The reaction HBr(g) → HBr(surface, split or whole) on β-Si₃N₄(10-10) slab with 0.8 HBr adsorbed per nm² of its initially bare face (1.32 nm^2 surface supercell) was studied in r²SCAN+rVV10 (remark: not checked against measurements; a rebuilt layer, which a real surface needn't reach), where its mean reaction energy between zero coverage and this coverage equals -4.20 eV.